Computed values

Co2CuAl2 (R-3m, #166), biaxially strained by -1.2% in the (0001) plane by PBEsol => magnetic moment 0.41 μB/atom
NaMnAlF6 (P321, #150) by r2SCAN => magnetic moment 0.56 μB/atom
TaCrN2 (P-3m1, #164), cell parameters taken from TaMoN2 by r2SCAN => magnetic moment 0.72 μB/atom
Ni2Pd (P-6m2, #187) by r2SCAN => magnetic moment 0.59 μB/atom